Computed values

We ran r2SCAN on an intermetallic ScHf5(10-10) slab (space group No. 189) (4.8 Å film) and found that its density of states N(E) averaged over approximately E_F ± 0.2 eV is 1.230 states/eV per atom.

When an intermetallic TiTaAl6(0 1 0) slab (space group No. 12) (9.5 Å film) is calculated with PBE, the density of states N(E) averaged over approximately E_F ± 0.2 eV is 0.585 states/eV per atom.

We ran PBE on an intermetallic Ni2Ga3(0001) slab (space group No. 164) (9.8 Å film) and found that its density of states N(E) averaged over approximately E_F ± 0.2 eV is 0.387 states/eV per atom.

We ran PBE+D3(BJ) on VSn2S3Se3 (space group No. 8) and found that its density of states N(E) averaged over approximately E_F ± 0.2 eV is 0.360 states/eV per atom, its degree of spin polarisation around E_F is 36.79 % and its largest local magnetic moment (spin contribution) is 0.770 Bohr magnetons.

We ran PBEsol on an IrPtGeSi(1 0 0) slab (space group No. 31) (7.2 Å film) and found that its density of states N(E) averaged over approximately E_F ± 0.2 eV is 0.530 states/eV per atom.

We ran r2SCAN on an intermetallic TiW(1 0 0) slab (space group No. 65) (11.0 Å film) and found that its density of states N(E) averaged over approximately E_F ± 0.2 eV is 1.204 states/eV per atom.

We ran LDA on a film with its surfaces parallel to the (100) planes of titanium nickel silicide (TiNiSi2) (about 8 Å thick (on the ordered crystal's own axes), with Ta for the outermost Ti) and found that its density of states N(E) averaged over approximately E_F ± 0.2 eV is 0.505 states/eV per atom.

We ran PBEsol on intermetallic Fe3MnPtNi (space group No. 99) (remark: doubtful) and found that its density of states N(E) averaged over approximately E_F ± 0.2 eV is 0.865 states/eV per atom, its degree of spin polarisation around E_F is -3.63 % and its largest local magnetic moment (spin contribution) is 2.624 Bohr magnetons.

We ran PBE on a (1 1 1) slab of nickel silicide (NiSi2) (space group No. 225) (6.3 Å film) and found that its density of states N(E) averaged over approximately E_F ± 0.2 eV is 0.461 states/eV per atom.

We ran r2SCAN on a Hf2CN(10-10) slab (space group No. 164) (8.2 Å film) and found that its density of states N(E) averaged over approximately E_F ± 0.2 eV is 0.523 states/eV per atom.

We ran r2SCAN on a Zr5C2N3(1 0 0) slab (space group No. 12) (3.6 Å film) and found that its density of states N(E) averaged over approximately E_F ± 0.2 eV is 0.352 states/eV per atom.

When RuFeCTe (space group No. 31) is calculated with PBE, the density of states N(E) averaged over approximately E_F ± 0.2 eV is 0.789 states/eV per atom, the degree of spin polarisation around E_F is -37.71 % and the largest local magnetic moment (spin contribution) is 1.573 Bohr magnetons.

We ran PBE+D3(BJ) on a film with its surfaces parallel to the (100) planes of bismuth arsenide (BiAs) (about 11 Å thick, with Sb for the outermost As) (remark: doubtful) and found that its density of states N(E) averaged over approximately E_F ± 0.2 eV is 0.115 states/eV per atom.

We ran optB88-vdW on lanthanum iron germanide (LaFe2Ge2) (space group No. 139) and found that its density of states N(E) averaged over approximately E_F ± 0.2 eV is 0.774 states/eV per atom.

We ran LDA on copper tin oxide (CuSn3O4) (space group No. 107) and found that its density of states N(E) averaged over approximately E_F ± 0.2 eV is 0.323 states/eV per atom and its largest local magnetic moment (spin contribution) is 0.000 Bohr magnetons.

We ran PW91 on the (0001) surface of Ni2In3 (space group P-3m1) (10.5 Å film) and found that its density of states N(E) averaged over approximately E_F ± 0.2 eV is 0.460 states/eV per atom.

When a film with its surfaces parallel to the (010) planes of ordered W0.5Mo0.5Si2 (about 8 Å thick ({001} on the underlying tetragonal axes), with Al for the outermost Si) is calculated with PBEsol (remark: doubtful), the density of states N(E) averaged over approximately E_F ± 0.2 eV is 0.748 states/eV per atom.

We ran PBE on a (1 0 0) slab of tungsten cobalt platinum phosphide (W2CoPtP2) (space group No. 31) (4.0 Å film) and found that its density of states N(E) averaged over approximately E_F ± 0.2 eV is 1.042 states/eV per atom.

We ran PBEsol on an intermetallic Cu2NiSn(1 0 0) slab (space group No. 59) (6.4 Å film) and found that its density of states N(E) averaged over approximately E_F ± 0.2 eV is 0.537 states/eV per atom.

We ran PBE on a (1 0 0) slab of nickel indium antimonide (Ni2InSb) (space group No. 31) (3.8 Å film) and found that its density of states N(E) averaged over approximately E_F ± 0.2 eV is 0.889 states/eV per atom.

When a film with its surfaces parallel to the (100) planes of thorium palladium silicide (ThPd2Si2) (about 10 Å thick, with Ni for the outermost Pd) is calculated with PBEsol, the density of states N(E) averaged over approximately E_F ± 0.2 eV is 0.722 states/eV per atom.

When an intermetallic TiCu(11-20) slab (space group No. 187) (4.1 Å film) is calculated with BLYP, the density of states N(E) averaged over approximately E_F ± 0.2 eV is 1.324 states/eV per atom.

We ran PBE on a (110) film of ZrC (about 8 Å thick, with Nb for the outermost Zr) and found that its density of states N(E) averaged over approximately E_F ± 0.2 eV is 0.445 states/eV per atom.

When a film with its surfaces parallel to the (100) planes of vanadium oxide (VO2) (about 9 Å thick, with S for the outermost O) is calculated with AM05, the density of states N(E) averaged over approximately E_F ± 0.2 eV is 0.428 states/eV per atom, the degree of spin polarisation around E_F is 70.57 % and the largest local magnetic moment (spin contribution) is 1.357 Bohr magnetons.